crystal & symmetry & system & theory & average volume per atom [A^3/atom] \\
\hline
InAl$_2$P$_3$ & No. 156 & uniaxial strain ε = +1% along [1-100] & LAK & 22.8 \\
ordered MgS$_{0.5}$Se$_{0.5}$ & No. 115 & - & PET-OMat-S (machine-learned potential) & 25.0 \\
LaPd$_2$ & No. 191 & - & MACE-MPA-0 (machine-learned potential) & 22.7 \\
WTeO$_3$Se$_3$ & No. 35 & under an applied pressure of 3 GPa & DFT (LDA) & 23.3 \\
BaSrRuO$_4$ & No. 107 & -1% equibiaxial strain in (001) & DFT (PBEsol) & 14.0 \\
ordered Sn$_{0.25}$Si$_{0.25}$Ge$_{0.5}$ & No. 115 & uniaxial strain ε = +1.2% along [001] & PET-MAD-S 1.6 (machine-learned potential) & 25.0 \\
Li$_2$SnCl$_6$ & No. 225 & - & DFT (PBEsol) & 25.0 \\
defect chalcopyrite ZnGa$_2$Se$_4$ & - & +1% equibiaxial strain in (001) & DFT (LDA) & 23.1 \\